Simulation summary

TiBr4 in Pa-3
functional: optB86b-vdW
formation energy: -1.18 eV per atom
measured: formation enthalpy = -616.7 kJ/mol (298 K)

jamesonite (Pb₄FeSb₆S₁₄)
functional: HSE06+D3
remark: D3 may have made this false
formation energy: -0.47 eV per atom